## GeSi<sub>7</sub>C<sub>8</sub> (space group R3m, #160), (0001) plane strained biaxially by +1.6%
r²SCAN+rVV10 results
average electron effective mass: 0.43 m_0

## RbLiS2 (space group P3m1)
PBE+D3 results
average electron effective mass: 0.69 m_0

## Ag<sub>2</sub>PbGeTe<sub>4</sub> (space group Ama2, #40), (001) plane strained biaxially by -0.8%
TPSS results
average electron effective mass: 0.40 m_0

## beta-trisilicon tetranitride
r2SCAN results
average electron effective mass: 0.50 m_0
observed: Si3N4 (amorphous): electron mass 0.5 m_e (film, approximate value)

## ScInGa<sub>2</sub>O<sub>6</sub> (space group R3, #146)
PBEsol results
average electron effective mass: 0.29 m_0

## zinc tin trioxide (space group Pnma, #62)
r2SCAN results
average electron effective mass: 0.21 m_0

## kappa-aluminium oxide, (001) plane strained biaxially by -2%
r2SCAN results
average electron effective mass: 0.40 m_0

## TiSi<sub>3</sub>O<sub>8</sub> (space group P-4m2, #115), at the lattice parameters of GeSi<sub>3</sub>O<sub>8</sub>
rSCAN results
remark: doubtful
average electron effective mass: 3.55 m_0

## LaSc<sub>2</sub>S<sub>4</sub>I (space group P4/mmm, #123)
PBE results
average electron effective mass: 0.77 m_0

## SnSiO4 (space group F-43m)
PBEsol results
average electron effective mass: 0.47 m_0

## SiGe5N8 (space group I-4), +1.5% biaxial strain in the (001) plane
PBEsol results
average electron effective mass: 0.24 m_0

## AgMg<sub>2</sub>GaSe<sub>4</sub> (space group Pmn2<sub>1</sub>, #31), (010) plane strained biaxially by +1.2%
optB86b-vdW results
average electron effective mass: 0.14 m_0